According to HSE12, a freestanding sheet of ScSiSe3 (space group R-3) (2L) has a theoretical energy band gap of 2.44 eV.